First-principles data

compound  symmetry  case  theory  remark  result
cubic K3Bi  Fm-3m  -1% uniaxial strain along [110]  SevenNet-l3i5+D3(BJ) (machine-learned potential)  without LO-TO splitting  top optical phonon 116 cm⁻¹
trirutile Ta₂VO₆  -  magnetic moments reversed on every other (001) plane  LDA (VWN)  doubtful: it includes the strain energy of another functional's geometry  energy relative to the ferromagnetic start -55.93 meV per V atom
Sn3SiO8  Pmm2  -  PBEsol  doubtful  calculated band gap 1.29 eV
zirconium tungsten titanium carbide (ZrW₃TiC₅)  R3m  at p = 12 GPa  PBEsol  -  lattice constant a 3.076 Å; lattice constant c 37.56 Å; density 12.15 g/cm³; mean distance to the nearest neighbour 2.153 Å; shortest distance from W to its first shell of neighbours 2.139 Å; longest distance from W to its first shell of neighbours 2.171 Å